Simulation summary

crystal	symmetry	case	theory	IP [eV]
Zn4OS3	P-43m	(100) surface, ending in half a plane of Zn over 2 S, from the bulk band edges	HSE06	6.2
BaMnAsF	P4/nmm	(100) surface, ending in BaMnAsF over BaMnAsF, from the bulk band edges	HSE06	3.8
BaO10Sc2Si3(130) slab	#11	O termination above O and O, from the bulk band edges	HSE06	8.4
MnO4Pd(100) slab	#12	2 O termination above MnPd, from the bulk band edges	r²SCAN+U+rVV10	8.0
O8PbZr3(001) slab	#121	2 O termination above PbZr, from the bulk band edges	r2SCAN	7.6
La2O9Ti3(31-3) slab	#12	a half-occupied layer of O termination above La2Ti3O3, from the bulk band edges	HSE06	7.5
triclinic distrontium divanadate(100) slab	-	2 O termination above O, from the bulk band edges	r2SCAN	7.8
In2Se3	Cc	(010) surface, ending in In over Se, from the bulk band edges	HSE06	6.7